Calculated properties

r2SCAN predicts that Co₃NiAlSi₃ (#6) has a shear modulus G of 105 GPa and a Young's modulus of 264 GPa.
r2SCAN predicts that PtTi₁₅O₃₂ (#115) has a shear modulus G of 62 GPa and a Young's modulus of 169 GPa.
r2SCAN+U predicts that Cu₃WO₆ (#205) has a shear modulus G of 60 GPa and a Young's modulus of 157 GPa.
r2SCAN+U predicts that Co7IrAs16O48 (C2/m) has a shear modulus G of 85 GPa and a Young's modulus of 218 GPa.
r2SCAN+rVV10 gives KIn₃As₂Se₂ (#119) a shear modulus G of 16 GPa and a Young's modulus of 42 GPa.
r2SCAN predicts that CdSc₂S₄ thiospinel has a shear modulus G of 27 GPa and a Young's modulus of 72 GPa.
r2SCAN predicts that WRe4C3 (P-6m2) has a shear modulus G of 286 GPa and a Young's modulus of 699 GPa.
r2SCAN predicts that Zr24O7N20 (P-31m) has a shear modulus G of 95 GPa and a Young's modulus of 233 GPa.
r2SCAN predicts that Sc₂Hf₇N₁₀ (#12) has a shear modulus G of 168 GPa and a Young's modulus of 406 GPa.
r2SCAN gives Bi₂W₄Se₅S₃Br₃Cl₃ (#143) a shear modulus G of 11 GPa and a Young's modulus of 28 GPa.
r2SCAN predicts that Mg₂₅Al₂O₂₈ (#166) has a shear modulus G of 128 GPa and a Young's modulus of 306 GPa.
r2SCAN gives LiHf₂ZrOs₂Ir₃Al₂Si (#44) a shear modulus G of 109 GPa and a Young's modulus of 279 GPa.
r2SCAN gives Ca₂Cu₃Be₄Al₃ (#65) a shear modulus G of 63 GPa and a Young's modulus of 154 GPa.
r2SCAN+rVV10 predicts that HgBeTe₂ (#122) has a shear modulus G of 23 GPa and a Young's modulus of 61 GPa.
r2SCAN predicts that NaSr₄GdYAl(BO₃)₆ (#1) has a shear modulus G of 43 GPa and a Young's modulus of 110 GPa.
r2SCAN predicts that ordered NiGe₀.₄Si₀.₆ (#14) has a shear modulus G of 79 GPa and a Young's modulus of 204 GPa.
r2SCAN predicts that Ta₃Pt₂B₄ (#71) has a shear modulus G of 161 GPa and a Young's modulus of 410 GPa.
r2SCAN+U gives pyrophanite (MnTiO₃) a shear modulus G of 69 GPa and a Young's modulus of 183 GPa.
r2SCAN predicts that Zr16O7N17 (P1) has a shear modulus G of 96 GPa and a Young's modulus of 251 GPa.
r2SCAN+U predicts that Fe₈TiO₁₄ (#146) has a shear modulus G of 88 GPa and a Young's modulus of 231 GPa.
r2SCAN+rVV10 predicts that CaMgCd₂S₄ (#7) has a shear modulus G of 12 GPa and a Young's modulus of 33 GPa.
r2SCAN gives ordered Mg₀.₇₅Zn₀.₂₅In₂S₄ (#10) a shear modulus G of 29 GPa and a Young's modulus of 76 GPa.
r2SCAN predicts that Bi₈Sc₇Ir(BO₃)₁₆ (#148) has a shear modulus G of 63 GPa and a Young's modulus of 167 GPa.
r2SCAN gives ZnAl₂SiP₄ (#121) a shear modulus G of 55 GPa and a Young's modulus of 137 GPa.